With r²SCAN, we obtain for Sc₃Dy₂S₆ (C2/c) a density of 4.79 g/cm³, an energy above competing phases of 2 meV/atom and a states at Fermi level of 0.42 per eV per atom. With r²SCAN+rVV10, we obtain for CsSiBr₃ (R-3m) a net magnetic moment of 0.00 μB/atom. With r²SCAN+D4, we obtain for YCl2 (C2/m) a volume of 26.0 Å³/atom. With r²SCAN+rVV10, we obtain for BiMgNa (P6₃mc) a density of 5.16 g/cm³, an energy above competing phases of 35 meV/atom and a cohesive energy of 2.32 eV/atom. Calculations on Ga₇Ni₄Y₃ (Immm) with r²SCAN yield a Fermi velocity of 4.21 10⁵ m/s. Calculations on Ga₂O₃ (Pmn2₁) with r²SCAN yield a formation energy of -2.02 eV/atom. In experiments on Ga2O3 (C2/m), the formation enthalpy is -1091 kJ/mol. Calculations on AgScS2 (Fd-3m) with G₀W₀@r²SCAN (with r²SCAN's spin-orbit coupling added) yield a theoretical least direct gap by G0W0 with spin-orbit coupling of 2.96 eV and a theoretical excess of the least direct gap over the band gap by G0W0 with spin-orbit coupling of 0.29 eV. Calculations on BiAc₂SbO₂ (P-4m2) with r²SCAN+rVV10, from the optical spectrum yield a plasma energy of the free electrons of 4.41 eV.